DFT results

Compound; Space group; Case; Theory; Result
TiMo; Pm-3m; -; DFT-r2SCAN; "density of states within about 0.4 eV of the Fermi level 1.498 states/eV per atom; energy of mixing from Mo and Ti in the Im-3m structure -79.17 meV/atom"
Cr3Ge; Pm-3n; Ga_Ge center, x_Ga = 25%; DFT-r2SCAN; density of states within about 0.4 eV of the Fermi level 0.707 states/eV per atom
InSb-IV; Cmcm; Cu_In center (site 2 of 2), substituted fraction x = 1/12; DFT-HSE06; density of states within about 0.4 eV of the Fermi level 0.311 states/eV per atom
Sc2TaC2; C2/c; -; MS-B86bl; density of states within about 0.4 eV of the Fermi level 0.388 states/eV per atom
HfZrNb2Si2; I4mm; Ge_Si center (next to 4 Hf, 4 Nb and 1 Zr), substituted fraction x = 1/10; HISS; density of states within about 0.4 eV of the Fermi level 0.378 states/eV per atom
Ti5V3C4; Cm; neutral Vac_C center (site 4 of 4), cell size N_atoms = 36; MS-B86bl; density of states within about 0.4 eV of the Fermi level 0.758 states/eV per atom
Ca2Rh4Sn3Sb; P-4m2; neutral Sn vacancy (4-fold site), 30-atom cell; MVS; density of states within about 0.4 eV of the Fermi level 0.501 states/eV per atom
CaNi2In2; I4/mmm; -; DFT-r2SCAN; density of states within about 0.4 eV of the Fermi level 0.610 states/eV per atom